Calculated properties

compound	space group	case	method	result
CaTbCuSe2S	Cmcm, #63	-	r2SCAN meta-GGA	mean electron effective mass 0.63 m_e
Cs3Rb2(O2)4	C2/m, #12	-	HSE06 hybrid DFT	theoretical band gap 0.0 eV
FeInIrO6	P-31c, #163	-	r2SCAN+U	mean Bader charge (Fe) 1.98 e; mean Bader charge (In) 2.00 e; mean Bader charge (Ir) 2.25 e; mean Bader charge (O) -1.04 e
Ba3GdTiS6	R-3c	-	r2SCAN+rVV10 shifted to the HSE06 gap	refractive index at long wavelengths 2.35; electronic permittivity 5.53; refractive index at 589 nm 2.69; birefringence at long wavelengths 0.216; birefringence at 589 nm 0.490; onset of direct absorption at 1 per μm 2.11 eV
Ba2NiPtO6	P-3m1	-	r2SCAN+U shifted to the HSE06 gap	refractive index at long wavelengths 2.31; electronic permittivity 5.34; refractive index at 589 nm 2.50; birefringence at long wavelengths 0.273; birefringence at 589 nm 0.276; onset of direct absorption at 1 per μm 2.53 eV
Ca3Au3Ge	C2/m, #12	-	r2SCAN meta-GGA	electrons per atom (filled shells, Au 5d) 9.8; band centre from the Fermi level (filled shells, Au 5d) -4.80 eV; electrons per atom (filled shells, Ge 4s) 1.7; band centre from the Fermi level (filled shells, Ge 4s) -8.38 eV; electrons per atom (filled shells, Ge 4p) 3.6; band centre from the Fermi level (filled shells, Ge 4p) -2.68 eV
CrH2P3O10	P2_1/c, #14	-	r2SCAN+U	elastic constant (C44) 30.6 GPa; elastic constant (C55) 23.4 GPa; elastic constant (C66) 43.0 GPa; elastic constant (C15) -11.3 GPa; elastic constant (C25) -0.8 GPa; elastic constant (C35) -13.7 GPa
K4TlCl5	I4/m, #87	-	r2SCAN+rVV10	energy above hull 7 meV/atom; cohesive energy 3.33 eV/atom; density 2.91 g/cm³; formation energy with spin-orbit coupling -2.048 eV/atom
C12H18Mn3N4O18	P-1, #2	-	HSE06 hybrid DFT	sizes of the largest moments within atomic spheres (Mn) 4.24 μB
YMn2C2	Fddd, #70	-	r2SCAN meta-GGA	electrons per atom (filled shells, Y 4d) 2.1; electrons per atom (filled shells, Mn 3d) 5.7; band centre from the Fermi level (filled shells, Mn 3d) -2.89 eV; electrons per atom (filled shells, C 2p) 3.4; band centre from the Fermi level (filled shells, C 2p) -4.36 eV
NaSn3P3	Pmc2_1, #26	119Sn Mössbauer parameters	r2SCAN+rVV10	mean isomer shift against CaSnO3 or SnO2 2.12 mm/s
Y4SnGeN	Cmcm, #63	-	r2SCAN meta-GGA	states at the Fermi level 0.69 per eV per atom
Bi5Nb3O15	Pnc2	-	r2SCAN+rVV10	electrons per atom (filled shells, O 2p) 4.9; band centre from the valence band top (filled shells, O 2p) -2.90 eV
NaB15	I2_12_12_1, #24	-	r2SCAN meta-GGA	formation energy -0.1 eV/atom
CaCrSiO5	C2/c, #15	-	r2SCAN+U	bulk over shear modulus 1.89; longitudinal sound speed 8.07 km/s; transverse sound speed 4.50 km/s; mean sound speed 5.01 km/s; Debye temperature 670 K; minimum lattice thermal conductivity 1.9 W/(m K)
CsOH·3H2O	P2_1/c, #14	-	r2SCAN+rVV10	formation energy -1.2 eV/atom
tungsten phosphide (WP)	P-6m2, #187	-	r2SCAN meta-GGA	formation energy -0.4 eV/atom
K2PdTe2	Immm	-	r2SCAN+rVV10	formation energy -0.9 eV/atom
AcMo(PO4)2	P-3, #147	-	r2SCAN+U	hole mass (in the ab plane) 10 m_e; hole mass (along c) 2.0 m_e
Mg4MnN4	P-1, #2	-	r2SCAN meta-GGA	mean spins with what they induce (Mn) 3 μB
C12H36Cl3CrO6S6	R-3, #148	-	r2SCAN+rVV10 shifted to the HSE06 gap	refractive index at 589 nm (across c) 1.68; refractive index at 589 nm (along c) 1.69
LaBi3V4O16	C222, #21	-	r2SCAN meta-GGA	hole mass (along a) 0.75 m_e; hole mass (along b) 4.2 m_e; hole mass (along c) 29 m_e
C16H10Br12	P-1, #2	-	r2SCAN+rVV10	formation energy 0.0 eV/atom
SrCr3(BO3)4	R32, #155	-	r2SCAN+U	plasma frequency 0.69 eV; rms Fermi velocity 0.86 ×10⁵ m/s; resistivity times mean free path 93.6 ×10⁻¹⁶ Ω m²; lowest plasma frequency 0.64 eV; highest plasma frequency 0.78 eV; resistivity times mean free path along best axis 75.6 ×10⁻¹⁶ Ω m²
Ce3Ni2Sn7	Cmmm, #65	-	r2SCAN meta-GGA	colour CIELAB (L*) 79; colour CIELAB (a*) 0.00; colour CIELAB (b*) 4; colour CIELAB (C*) 4
Y3S2	R-3m	-	r2SCAN meta-GGA	log moment slope with log volume -0.33; hydrostatic bulk modulus 76.6 GPa
Sr2CaZn2Ge2	R-3m, #166	-	r2SCAN+rVV10	mean interband ε2 from 800 to 2500 nm 16
LaZn13	Fm-3c, #226	-	r2SCAN meta-GGA	interband ε2 (0.5 eV) 47; interband ε2 (0.75 eV) 39; interband ε2 (1 eV) 35; interband ε2 (1.25 eV) 40; interband ε2 (1.5 eV) 40; interband ε2 (2 eV) 39
Rb2CoCrSe4	Fddd, #70	-	r2SCAN+rVV10	mean electron effective mass 3.90 m_e
C10H11CrNO2	P2_1/m, #11	-	r2SCAN+rVV10	formation energy -0.1 eV/atom
Sc4PdAl12	Im-3m	-	r2SCAN meta-GGA	bulk modulus 97 GPa
V2CoPt6	Fmmm, #69	-	r2SCAN meta-GGA	plasma frequency 3.83 eV; rms Fermi velocity 3.35 ×10⁵ m/s; resistivity times mean free path 13.3 ×10⁻¹⁶ Ω m²; lowest plasma frequency 2.33 eV; highest plasma frequency 4.49 eV; resistivity times mean free path along best axis 10.2 ×10⁻¹⁶ Ω m²